Calculated properties

When gaseous Ru(OH)⁺ (cation of: hydroxoruthenium) is calculated with ωB97M-V//ωB97X-D3(BJ), the spin degeneracy of the electronic ground state is 5. When gas-phase dissociative electron capture by Mo(O2CH)3 to give O2CH and the rearranged Mo(O2CH)2⁻ anion is calculated with r²SCAN-D4//ωB97X-D3(BJ) (remark: not checked against measurements; a ground state's spin is unsure), the thermochemical threshold Eth(0 K) is 3.25 eV.